When Cd₅SSe₄ (No. 160) is calculated with Stillinger-Weber (force field) (remark: without LO-TO splitting), the highest Γ-point phonon frequency is 358 cm-1.
We ran LDA on MgCu2Cd (Fm-3m) and found that its lowest optical-branch frequency at the BZ center (negative for an imaginary mode) is 120.4 cm-1.
When K₂InCoO₄ (No. 8) is calculated with PBEsol (remark: doubtful), the conduction-band effective mass is 7.65 m_e.
When B₆P₅N (No. 189) is calculated with RPA@r²SCAN (remark: doubtful: the cell and its end members may not have kept one structure), the ΔH_mix relative to BN (P63/mmc) and BP (P63/mmc) is 174.4 meV per atom.
When Zn2STe (P3m1) (+3% uniaxial strain along [0001], other dimensions held) is calculated with N12, the strain-induced change in total energy is 6.873 meV per atom and the σ (uniaxial, tension positive) is 3.381 GPa.
We ran PBEsol on TiV₂RuN₄ (No. 164) and found that its enthalpy of formation is -0.96 eV per atom.
We ran HSE06 on KAgZn3S3O (Cm) and found that its calculated density is 4.170 g/cm3, its average nearest-neighbour interatomic distance is 2.296 angstrom, its cell parameter a is 13.46 angstrom, its cell parameter along the b axis is 3.722 angstrom, its lattice constant c is 9.397 angstrom and its ∠(a, c) of the conventional cell is 129.6 degrees.
We ran r²SCAN on BeHg₆Te₇ (No. 160) and found that its enthalpy of formation is -0.19 eV per atom.
When Zr₅Ru₃ (No. 123) (-2.25% strain along [110], no Poisson relaxation) is calculated with r²SCAN, the average nearest-neighbour interatomic distance is 2.785 angstrom, the shortest center-to-vertex distance in the Zr coordination polyhedron is 2.783 angstrom and the longest Zr bond length in the first coordination shell is 3.684 angstrom.
We ran PET-OMat-S+D3(BJ) (machine-learned potential) on Ni2CuAgC8N8 (Amm2) and found that its maximum phonon frequency at Γ (simulation cell) is 2284 cm-1.
When MgInAlO4 (R3m) is calculated with PBEsol, the conduction-band effective mass is 0.30 m_e.
When Ta₄ON (No. 119) is calculated with MS0, the average DOS within approximately ±0.2 eV of the Fermi level is 0.395 states/eV per atom.
When TiV₃O₆ (No. 146) is calculated with PBEsol (remark: doubtful), the atomic volume is 9.6 A^3/atom.
We ran r²SCAN on Cu₃Sn (No. 194) (under +1.5% shear between [11̄00] and [112̄0]) and found that its lowest optical-branch frequency at the BZ center (negative for an imaginary mode) is 85.57 cm-1.
When FeMn₂Pt₂Ni₄ (No. 71) is calculated with HSE06 (remark: not the ground state; doubtful: it relaxed to a cell whose proportions differ from the given one's by over 8%), the average DOS within approximately ±0.4 eV of the Fermi level is 0.270 states/eV per atom, the spin polarisation near the Fermi level is -19.39 % and the largest on-site spin moment is 4.110 μB.
When Hf₂V₃Pt (No. 166) (-1.5% uniaxial strain parallel to [0001]) is calculated with r²SCAN, the average strain perpendicular to the loading direction is 0.531 %.
We ran HISS+SOC on Pt2CuZn (Pmmm) and found that its atomic volume is 13.8 A^3/atom.
When Ba3Ca3Bi2SbH3 (R32) (at 8 GPa) is calculated with PBEsol, the atomic volume is 23.6 A^3/atom.
We ran PET-MAD-S 1.6 (machine-learned potential) on FrK₃I₄ (No. 65) (remark: without LO-TO splitting) and found that its highest Γ-point phonon frequency is 117 cm-1.
We ran PBEsol on GaAl₂BP₄ (No. 156) (+1.5% (0001) biaxial strain, out-of-plane dimension fixed) and found that its strain-induced change in total energy is 5.259 meV per atom and its ⟨σ∥⟩ (tension positive) is 3.121 GPa.
We ran PET-OMat-S (machine-learned potential) on Hf₃TiIr₄ (No. 44) and found that its enthalpy of formation is -0.89 eV per atom.
When Pd₃Au (No. 139) is calculated with HSE12, the atomic volume is 15.6 A^3/atom.
We ran SCAN0 on AuLiCuPSe₄ (No. 82) and found that its atomic volume is 21.7 A^3/atom.
When Hg₃Mg₄Se₇ (No. 146) is calculated with r²SCAN, the atomic volume is 27.6 A^3/atom.